{"formula": "Ba2LaFeO6", "sg": "Fm-3m", "xc": "r2SCAN+U", "gap slope with pressure [meV/GPa]": 44.8, "computed gap slope with log volume [eV]": -5.87, "computed least direct gap slope with log volume [eV]": -5.87, "log moment slope with log volume": 0.67, "hydrostatic bulk modulus [GPa]": 131}
{"formula": "CeBr3", "sg": "P63/m", "xc": "r2SCAN+U", "gap slope with pressure [meV/GPa]": 11.6, "computed gap slope with log volume [eV]": -0.31, "computed least direct gap slope with log volume [eV]": -0.07, "log moment slope with log volume": 0.03, "hydrostatic bulk modulus [GPa]": 26.8}
{"formula": "rhodium vanadate (RhVO4)", "sg": "Pnc2", "xc": "r2SCAN meta-GGA", "gap slope with pressure [meV/GPa]": -15.5, "computed gap slope with log volume [eV]": 3.26, "computed least direct gap slope with log volume [eV]": 1.68, "hydrostatic bulk modulus [GPa]": 211}
{"formula": "CuInAl4Se8", "sg": "C2", "xc": "r2SCAN meta-GGA", "gap slope with pressure [meV/GPa]": 79.4, "computed gap slope with log volume [eV]": -3.34, "computed least direct gap slope with log volume [eV]": -3.34, "hydrostatic bulk modulus [GPa]": 42.1}
{"formula": "Cu6PS5Br", "sg": "R3c", "xc": "r2SCAN meta-GGA", "gap slope with pressure [meV/GPa]": 8.5, "computed gap slope with log volume [eV]": -0.64, "computed least direct gap slope with log volume [eV]": -0.64, "hydrostatic bulk modulus [GPa]": 75.3}
{"formula": "Sr2AgCuS2F2", "sg": "P-4m2", "xc": "r2SCAN meta-GGA", "gap slope with pressure [meV/GPa]": 54.1, "computed gap slope with log volume [eV]": -3.68, "computed least direct gap slope with log volume [eV]": -3.68, "hydrostatic bulk modulus [GPa]": 68.1}
{"formula": "C8H20AlNO", "sg": "P-1", "xc": "r2SCAN+rVV10", "gap slope with pressure [meV/GPa]": 219, "computed gap slope with log volume [eV]": -2.31, "computed least direct gap slope with log volume [eV]": -2.57, "hydrostatic bulk modulus [GPa]": 10.6}
{"formula": "BaSiN2", "sg": "Cmce", "xc": "r2SCAN meta-GGA", "gap slope with pressure [meV/GPa]": 16.3, "computed gap slope with log volume [eV]": -1.62, "computed least direct gap slope with log volume [eV]": -1.86, "hydrostatic bulk modulus [GPa]": 99.2}
{"formula": "NaEu(C2O4)(SO3)·3H2O", "sg": "P-1", "xc": "r2SCAN+rVV10", "gap slope with pressure [meV/GPa]": 40.1, "computed gap slope with log volume [eV]": -1.47, "computed least direct gap slope with log volume [eV]": -1.58, "log moment slope with log volume": 0.28, "hydrostatic bulk modulus [GPa]": 36.6}
{"formula": "Ba2YCu2CoO7", "sg": "Pmmm", "xc": "r2SCAN+U", "gap slope with pressure [meV/GPa]": -17.0, "computed gap slope with log volume [eV]": 1.90, "computed least direct gap slope with log volume [eV]": -1.48, "log moment slope with log volume": 0.04, "hydrostatic bulk modulus [GPa]": 111}
{"formula": "C16H14Cl2N2O2", "sg": "P-1", "xc": "r2SCAN+rVV10", "gap slope with pressure [meV/GPa]": -91.9, "computed gap slope with log volume [eV]": 1.19, "computed least direct gap slope with log volume [eV]": 0.68, "hydrostatic bulk modulus [GPa]": 13.0}
{"formula": "KCu2Mg2V3O12", "sg": "C2/c", "xc": "r2SCAN meta-GGA", "gap slope with pressure [meV/GPa]": -27.3, "computed gap slope with log volume [eV]": 2.63, "computed least direct gap slope with log volume [eV]": 2.58, "log moment slope with log volume": 0.05, "hydrostatic bulk modulus [GPa]": 96.2}